Computed values

When the reaction Si-N + H2O → Si-OH + H-N of one molecule with one Si-N bond in non-crystalline SiOCN with 11 atom % H (represented by Si40O40N18C10H14) (for cleavage of one 1.73 Å bond selected for low transition-state energy, the Si under attack bound to 2 O, 1 N and 1 C, the leaving N to 3 Si at 107° and 135° from the bond) is calculated with r2SCAN+rVV10 (remark: this method missed its lab check on reaction energies; the glass is a bond-switching model; the attacked bond doesn't fully break), the change in Gibbs free energy on reaction at 1 bar per gaseous species and 25 °C is 0.81 eV, the change in Gibbs free energy on reaction at 1 bar per gaseous species and 400 °C is 1.44 eV and the change in Gibbs free energy on reaction at 1 bar per gaseous species and 900 °C is 2.25 eV.